Calculated properties

We ran r²SCAN on a Zn atom (neighbours O at 2.01, 2.04, 2.05, 2.06 and 2.12 Å; nearest metal Ga at 2.93 Å; 5.01 Å from the defect) at an O vacancy (charge +1; the missing O was bonded to 2 Ga and 1 Zn; nearest metals Ga at 1.8 Å, Zn at 2.0 Å, Ga at 2.7 Å, Ga at 3.2 Å and Ga at 3.7 Å) in amorphous gallium zinc oxide with an atomic Ga:Zn ratio of 5:1 (remark: a learned potential made the glass; this form is never the stable one in HSE06) and found that its s-channel spin population in the atom's projector augmented-wave sphere is 0.003 electrons, its p-electron spin moment of the atom within its PAW sphere is 0.002 electrons and its d component of the site-projected spin magnetisation (PAW sphere) is 0.001 electrons. We ran rev-vdW-DF2//r²SCAN+rVV10 on the reaction AlCl3* + pyridine(g) → AlCl3(py)* (py = pyridine) at a top Al atom (originally bonded to 3 O) on clean amorphous Al2O3 surface (periodic surface cell, 1.11 nm² in area) (remark: not checked against measurements; a state may be metastable; one patch of a glass that a learned potential made) and found that its ΔE_uptake of the ligand is -1.14 eV.